Computed values

a-Ga2O3, O atom (bonded to 4 Ga; 2.96 Å from the defect) at an O vacancy holding one H (charge -1; as H on metal; the missing O was bonded to 3 Ga; nearest metals Ga at 1.6 Å, Ga at 1.6 Å, Ga at 2.1 Å, Ga at 3.3 Å and Ga at 3.4 Å); r²SCAN (remark: not checked against measurements; a learned potential made the glass; metals trap two of the electrons, and in HSE06 such forms are almost never as stable as charge +1; without the cell's charged background, about 0.2 eV higher per unit of positive charge; with the core hole its sign may differ); initial-state O 1s core-level shift (CLS) from the mean O binding energy in the defect-free film -0.20 eV; defect-induced initial-state shift in the O 1s binding energy of the same atom -0.22 eV
amorphous multicomponent oxide with In, Ga and Zn cations in a mole ratio of 1:2:1, O atom (bonded to 2 In, 1 Ga and 1 Zn; to 2 In and 1 Ga without the defect; 3.93 Å from the defect) at an O vacancy holding two H (charge +2; as one H on metal and a hydroxyl; the missing O was bonded to 2 In, 1 Ga and 1 Zn; nearest metals Zn at 2.0 Å, Ga at 2.1 Å, In at 2.5 Å, In at 2.9 Å and Ga at 3.2 Å); r²SCAN (remark: not checked against measurements; a learned potential made the glass; without the cell's charged background, about 0.2 eV higher per unit of positive charge; with the core hole its sign may differ); initial-state O 1s core-level shift (CLS) from the mean O binding energy in the defect-free film -0.26 eV; defect-induced initial-state shift in the O 1s binding energy of the same atom 0.02 eV
a-InGaZnO4, O atom (bonded to 2 In, 1 Ga and 1 Zn; 2.89 Å from the defect) at an O vacancy holding one H (charge -1; as H on metal; the missing O was bonded to 2 Ga and 1 Zn; nearest metals Ga at 1.6 Å, Zn at 1.6 Å, Ga at 1.9 Å, Zn at 3.6 Å and Ga at 3.8 Å); r²SCAN (remark: not checked against measurements; a learned potential made the glass; metals trap two of the electrons, and in HSE06 such forms are almost never as stable as charge +1; includes a lasting rearrangement of the glass; without the cell's charged background, about 0.2 eV higher per unit of positive charge; with the core hole its sign may differ); initial-state O 1s core-level shift (CLS) from the mean O binding energy in the defect-free film 0.05 eV; defect-induced initial-state shift in the O 1s binding energy of the same atom -0.19 eV
amorphous indium-gallium oxide (1:1 In:Ga), O atom (bonded to 2 In and 1 Ga; 3.64 Å from the defect) at an O vacancy holding one H (charge -1; as H on metal; the missing O was bonded to 3 In and 1 Ga; nearest metals Ga at 1.7 Å, In at 1.8 Å, In at 2.5 Å, Ga at 3.6 Å and Ga at 3.7 Å); r²SCAN (remark: not checked against measurements; a learned potential made the glass; metals trap two of the electrons, and in HSE06 such forms are almost never as stable as charge +1; without the cell's charged background, about 0.2 eV higher per unit of positive charge; with the core hole its sign may differ); initial-state O 1s core-level shift (CLS) from the mean O binding energy in the defect-free film 0.04 eV; defect-induced initial-state shift in the O 1s binding energy of the same atom 0.03 eV
amorphous In-Ga-Zn oxide (In:Ga:Zn = 4:2:3), O atom (bonded to 1 In, 1 Ga and 1 Zn; 3.03 Å from the defect) at interstitial H (charge -1; as a hydroxyl; nearest metals Zn at 2.7 Å, Ga at 2.7 Å, Zn at 2.7 Å, In at 2.8 Å and In at 3.0 Å); r²SCAN (remark: not checked against measurements; a learned potential made the glass; metals trap two of the electrons, and in HSE06 such forms are almost never as stable as charge +1; includes a lasting rearrangement of the glass; without the cell's charged background, about 0.2 eV higher per unit of positive charge; with the core hole its sign may differ); initial-state O 1s core-level shift (CLS) from the mean O binding energy in the defect-free film -0.12 eV; defect-induced initial-state shift in the O 1s binding energy of the same atom 0.12 eV
amorphous indium-zinc oxide (1:3 In:Zn), O atom (bonded to 1 In and 3 Zn; 3.28 Å from the defect) at an O vacancy (charge 0; the missing O was bonded to 2 In and 2 Zn; nearest metals Zn at 1.6 Å, In at 2.0 Å, Zn at 2.2 Å, In at 2.6 Å and Zn at 2.7 Å); r²SCAN (remark: not checked against measurements; a learned potential made the glass; it may ionize in a larger cell; with the core hole its sign may differ); initial-state O 1s core-level shift (CLS) from the mean O binding energy in the defect-free film -0.36 eV; defect-induced initial-state shift in the O 1s binding energy of the same atom 0.17 eV
amorphous indium-gallium oxide (2:1 In:Ga), O atom (bonded to 4 In; 3.41 Å from the defect) at an O vacancy (charge 0; the missing O was bonded to 2 In and 1 Ga; nearest metals In at 1.5 Å, In at 1.8 Å, Ga at 1.9 Å, Ga at 3.5 Å and In at 3.6 Å); r²SCAN (remark: not checked against measurements; a learned potential made the glass; with the core hole its sign may differ); initial-state O 1s core-level shift (CLS) from the mean O binding energy in the defect-free film -0.18 eV; defect-induced initial-state shift in the O 1s binding energy of the same atom 0.04 eV
amorphous multicomponent oxide with In, Ga and Zn cations in a mole ratio of 1:3:2, O atom (bonded to 3 Ga and 1 Zn; to 2 Ga and 1 Zn without the defect; 3.16 Å from the defect) at an O vacancy holding one H (charge +1; as H on metal; the missing O was bonded to 1 In and 2 Ga; nearest metals Ga at 1.8 Å, In at 2.1 Å, Ga at 2.8 Å, Ga at 3.2 Å and Ga at 3.2 Å); r²SCAN (remark: not checked against measurements; a learned potential made the glass; without the cell's charged background, about 0.2 eV higher per unit of positive charge; with the core hole its sign may differ); initial-state O 1s core-level shift (CLS) from the mean O binding energy in the defect-free film 0.18 eV; defect-induced initial-state shift in the O 1s binding energy of the same atom -0.13 eV
amorphous In-Ga-Zn oxide (In:Ga:Zn = 2:1:1), O atom (bonded to 1 In, 1 Ga and 1 Zn; 2.77 Å from the defect) at an O vacancy holding two H (charge 0; as two H on metals; the missing O was bonded to 1 In, 1 Ga and 1 Zn; nearest metals Zn at 1.5 Å, Ga at 2.0 Å, In at 2.2 Å, Ga at 2.8 Å and Zn at 3.7 Å); r²SCAN (remark: not checked against measurements; a learned potential made the glass; with the core hole its sign may differ); initial-state O 1s core-level shift (CLS) from the mean O binding energy in the defect-free film -0.28 eV; defect-induced initial-state shift in the O 1s binding energy of the same atom 0.25 eV
amorphous multicomponent oxide with In, Ga and Zn cations in a mole ratio of 1:1:4, O atom (bonded to 1 Ga and 2 Zn; 3.63 Å from the defect) at interstitial H (charge -1; as a hydroxyl; nearest metals Zn at 2.5 Å, Zn at 2.6 Å, In at 2.7 Å, In at 2.8 Å and Zn at 2.9 Å); r²SCAN (remark: not checked against measurements; a learned potential made the glass; it may ionize in a larger cell; metals trap two of the electrons, and in HSE06 such forms are almost never as stable as charge +1; without the cell's charged background, about 0.2 eV higher per unit of positive charge; with the core hole its sign may differ); initial-state O 1s core-level shift (CLS) from the mean O binding energy in the defect-free film -0.17 eV; defect-induced initial-state shift in the O 1s binding energy of the same atom 0.03 eV
amorphous indium-zinc oxide (2:1 In:Zn), O atom (bonded to 4 In; 2.40 Å from the defect) at an O vacancy holding two H (charge 0; as two H on metals; the missing O was bonded to 4 In; nearest metals In at 2.1 Å, In at 2.2 Å, In at 2.7 Å, In at 3.0 Å and In at 3.5 Å); r²SCAN (remark: not checked against measurements; a learned potential made the glass; the structure isn't a minimum in HSE06; with the core hole its sign may differ); initial-state O 1s core-level shift (CLS) from the mean O binding energy in the defect-free film 0.27 eV; defect-induced initial-state shift in the O 1s binding energy of the same atom -0.39 eV
amorphous In-Ga-Zn oxide (In:Ga:Zn = 5:1:3), O atom (bonded to 2 In and 2 Zn; 2.86 Å from the defect) at interstitial H (charge -1; as H on metal; nearest metals In at 2.0 Å, In at 2.0 Å, Zn at 2.4 Å, Zn at 2.8 Å and In at 3.6 Å); r²SCAN (remark: not checked against measurements; a learned potential made the glass; usually not the lowest form at this charge; without the cell's charged background, about 0.2 eV higher per unit of positive charge; with the core hole its sign may differ); initial-state O 1s core-level shift (CLS) from the mean O binding energy in the defect-free film 0.19 eV; defect-induced initial-state shift in the O 1s binding energy of the same atom -0.03 eV